Computed values

1. Rb2PbBrI3 (Immm, orthorhombic): DFT (PBEsol) ⟨ε∞⟩ 4.275, n∞ (orientational average) 2.068
2. Rb2BiSbO4 (C2, monoclinic): optPBE-vdW average volume per atom 21.6 Å^3/atom
3. NbV2 (Fd-3m, cubic): HISS calculated band gap 0.00 eV
4. germanium diphosphide (GeP2) (Pa-3, cubic): hybrid DFT (HSE06) DOS near EF (about ±0.4 eV) 0.169 states/eV per atom
5. V4ZnC2P (P-6m2, hexagonal), on the lattice of V4AlC2P: hybrid DFT (HSE06) calculated band gap 0.00 eV
6. ZnNi2Ga (P4/mmm): DFT (r2SCAN) average volume per atom 11.8 Å^3/atom
7. NaBHfO4 (I-4): MACE-MPA-0 (machine-learned potential) elastic constant C44 9.45 GPa, ν (Hill average) 0.328, aggregate compressional wave velocity VP 4.091 km s⁻¹, polycrystalline transverse sound velocity 2.071 km s⁻¹, Debye characteristic temperature from elastic data 286.5 K
8. Ca2CdZnSe4 (R3m, rhombohedral): MS-PBEl average electron effective mass 0.17 m_0
9. B2NP (Pmn21, orthorhombic), +3.6% shear strain between [100] and [010]: PBEsol on HSE06 bands + SOC one-third of the trace of the electron mobility tensor at 300 K 140.1 cm² V⁻¹ s⁻¹, directionally averaged hole mobility at 300 K 617.2 cm² V⁻¹ s⁻¹
10. TiCu2Si (F-43m, cubic): DFT (PBEsol) (remark: without LO-TO splitting) maximum zone-center phonon frequency (no LO-TO splitting) 318 cm-1
11. Mg2BN2Br (C2/c), at 8 GPa: CHGNet 0.3.0 (machine-learned potential) average volume per atom 13.6 Å^3/atom
12. In4NAs3 (R3m, rhombohedral), -2.4% biaxial strain in the (0001) plane: DFT (r2SCAN) strain along the (0001) plane normal 1.551 %